r²SCAN gives BeCu2S4Sn (I-42m) a mean Bader basin volume (Cu) of 13.5 Å³, a mean Bader basin volume (Be) of 2.1 Å³, a mean Bader basin volume (Sn) of 18.2 Å³ and a mean Bader basin volume (S) of 24.8 Å³.
r²SCAN predicts that Al2BaMg10 (Fmmm) has a mean Bader basin volume (Ba) of 30.1 Å³, a mean Bader basin volume (Mg) of 15.6 Å³ and a mean Bader basin volume (Al) of 44.9 Å³.
r2SCAN+U predicts that ClCs3O14Te2V4 (Pnnm) has a mean Bader basin volume (Cs) of 36.4 Å³, a mean Bader basin volume (V) of 7.8 Å³, a mean Bader basin volume (Te) of 19.3 Å³, a mean Bader basin volume (Cl) of 32.7 Å³ and a mean Bader basin volume (O) of 17.0 Å³.
r²SCAN predicts that BRh6Ta2 (Fm-3m) has a mean Bader basin volume (Ta) of 12.9 Å³, a mean Bader basin volume (Rh) of 15.4 Å³ and a mean Bader basin volume (B) of 5.2 Å³.
r2SCAN+rVV10 predicts that Cs2GeO2 (P-1) has a mean Bader basin volume (Cs) of 34.5 Å³, a mean Bader basin volume (Ge) of 23.7 Å³ and a mean Bader basin volume (O) of 16.5 Å³.
r²SCAN gives Ca2GaGe3 (Cm) a mean Bader basin volume (Ca) of 14.4 Å³, a mean Bader basin volume (Ga) of 22.1 Å³ and a mean Bader basin volume (Ge) of 26.5 Å³.
r²SCAN predicts that Mg2In3Bi (P-1) has a mean Bader basin volume (Mg) of 8.2 Å³, a mean Bader basin volume (In) of 30.7 Å³ and a mean Bader basin volume (Bi) of 48.1 Å³.
r²SCAN gives ErNi4P2 (P4_2/mnm) a mean Bader basin volume (Er) of 13.5 Å³, a mean Bader basin volume (Ni) of 11.1 Å³ and a mean Bader basin volume (P) of 15.0 Å³.
r²SCAN gives CSi2Ti2Y2 (I4/mmm) a mean Bader basin volume (Y) of 16.6 Å³, a mean Bader basin volume (Ti) of 10.1 Å³, a mean Bader basin volume (Si) of 30.8 Å³ and a mean Bader basin volume (C) of 13.6 Å³.
r2SCAN+rVV10 predicts that AgTe (C2/m) has a mean Bader basin volume (Ag) of 20.2 Å³ and a mean Bader basin volume (Te) of 30.5 Å³.
r²SCAN gives GaLaZn (P6_3/mmc) a mean Bader basin volume (La) of 23.8 Å³, a mean Bader basin volume (Zn) of 20.6 Å³ and a mean Bader basin volume (Ga) of 25.9 Å³.
r²SCAN predicts that Na3Ca2PaO6 (C2/m) has a mean Bader basin volume (Na) of 8.6 Å³, a mean Bader basin volume (Ca) of 11.7 Å³, a mean Bader basin volume (Pa) of 15.8 Å³ and a mean Bader basin volume (O) of 17.1 Å³.